Computed values

We ran r2SCAN+D3(BJ) on the (110) surface of barium strontium sulfide (BaSr₃S₄) (P4/mmm) (12.2 Å film) and found that its surface energy is 0.52 J/m2.
When a neutral Cu vacancy in CaYCu2Ge2 (P-3m1) (24-atom cell) is calculated with DFT (PBEsol), the density of states within about 0.4 eV of the Fermi level is 0.501 states/eV per atom.